Simulation summary

Calculations on tetragonal Ta3W in P4/mmm, tetragonal with r2SCAN yield a W-site Vzz of 1.74 ×10²¹ V/m² and a quadrupole asymmetry parameter for tungsten of 0.00.

Calculations on monoclinic TiPt2Zn3 in C2/m, monoclinic with r2SCAN yield a g(EF) of 0.29 per eV per atom.